Simulation summary

r²SCAN predicts that Al<sub>3</sub>Ti (space group I4/mmm, tetragonal) has a width of the hyperbolic energy window of 0.00 eV, a C* value in CIELAB colour space of 2, a lightness in CIE L*a*b* colour space of 79, a CIE a* of -2, a colour coordinate b* of 0.0 and a plasma energy (minimum over polarisation directions) of 2.30 eV.
r²SCAN+rVV10 predicts that Y<sub>3</sub>SbTe<sub>2</sub> (space group Immm, orthorhombic) has a shear modulus of 34 GPa and a modulus of elasticity of 87 GPa.